When rhombohedral strontium platinum germanide (Sr₂Pt₃Ge) [R-3m] is calculated with r²SCAN, the Sr 4d projected DOS at the Fermi level (states/eV per Sr atom) is 0.41, the Pt 5d projected DOS at the Fermi level (states/eV per Pt atom) is 0.32, the Ge 4s projected DOS at the Fermi level (states/eV per Ge atom) is 0.11 and the Ge 4p projected DOS at the Fermi level (states/eV per Ge atom) is 0.46.
When Sr6RhGa [Amm2] is calculated with r²SCAN, the occupation n_4d per Rh atom is 8.8, the occupied Rh 4d band center relative to the Fermi level is -2.17 eV, the occupation n_4s per Ga atom is 1.6, the occupied Ga 4s band center relative to the Fermi level is -6.15 eV, the occupation n_4p per Ga atom is 2.8 and the occupied Ga 4p band center relative to the Fermi level is -2.02 eV.